{"formula": "amorphous InGaZnO4 with a low mass density of 5.53 g cm⁻³", "case": "O atom (bonded to 2 In and 2 Zn; 2.92 Å from the defect) at interstitial H (charge -1; as H on metal; nearest metals Zn at 1.8 Å, In at 1.9 Å, Ga at 2.6 Å, Zn at 2.7 Å and Ga at 3.4 Å)", "xc": "LAK on r2SCAN geometries", "remark": "such values missed their lab check; a learned potential made the glass; usually not the lowest form at this charge", "quadrupole coupling C_Q of ¹⁷O [MHz]": -2.80}